Li2MgPt2O6 (C2/m, monoclinic) was studied in r²SCAN, where its atomization energy per atom with SOC equals 4.46 eV atom⁻¹.

ScCo2 (Fd-3m, cubic) was studied in r²SCAN, where its d(log moment)/d(log volume) equals 1.33 and its bulk modulus equals 140 GPa.

Hf2ZrNiRh2Al3 (Amm2, orthorhombic) was studied in r²SCAN, where its shortest Ni–Al distance equals 2.43 Å, its shortest Rh–Al distance equals 2.70 Å, its shortest Hf–Rh distance equals 2.74 Å and its shortest Zr–Rh distance equals 2.76 Å.

Within r²SCAN, AgAl5Se8 (C2, monoclinic) is found to have a bulk modulus of 42 GPa.